Crystal, Symmetry, Case, Method, Remark, Result
tetragonal PtNi₃Al₄, P4/mmm, ε_biax = +1.6% in the (001) plane, PBEsol, doubtful: it includes the strain energy of another functional's geometry, strain energy 3.601 meV/atom
hexagonal CsBa₂AsCl₂, P6̄m2, +2.25% uniaxial strain parallel to [112̄0], PBE, -, strain energy 1.623 meV/atom; σ_uniaxial (tensile > 0) 0.607 GPa